Computed values

Ag2Cu3Al2 (P3m1, No. 156) was studied in PET-OMat-S (machine-learned potential), where its Voigt–Reuss–Hill shear modulus equals 37.00 GPa, its Hill-averaged Young's modulus equals 99.52 GPa, its elastic modulus C11 equals 151.1 GPa, its elastic modulus C12 equals 90.00 GPa, its elastic modulus C13 equals 73.91 GPa and its elastic modulus C33 equals 185.2 GPa.
Within PET-OMat-S (machine-learned potential), In3TeSeS2 (P-1, No. 2) is found to have a Voigt–Reuss–Hill shear modulus of 21.41 GPa, a Hill-averaged Young's modulus of 54.02 GPa, a maximum zone-centre vibrational frequency of the computational cell of 218.0 cm⁻¹, an enthalpy of mixing ΔH_mix from the C2/m end members In3Se2S2 and In3Te2S2 of 4.362 meV per atom, a VRH Poisson's ratio of 0.261 and a longitudinal wave velocity of the polycrystalline aggregate of 3.445 km/s.
Within r2SCAN meta-GGA, Ba4Se3Te (I4/mmm) is found to have a Voigt–Reuss–Hill shear modulus of 21.38 GPa, a Hill-averaged Young's modulus of 53.60 GPa, an elastic modulus C11 of 82.98 GPa, an elastic modulus C12 of 12.28 GPa, an elastic modulus C13 of 12.68 GPa and an elastic modulus C33 of 84.65 GPa.
Within EAM (force field), TaMo8 (I4/mmm, No. 139) is found to have a Voigt–Reuss–Hill shear modulus of 116.2 GPa, a Hill-averaged Young's modulus of 302.8 GPa, an elastic modulus C11 of 423.3 GPa, an elastic modulus C12 of 172.0 GPa, an elastic modulus C13 of 171.3 GPa and an elastic modulus C33 of 420.4 GPa.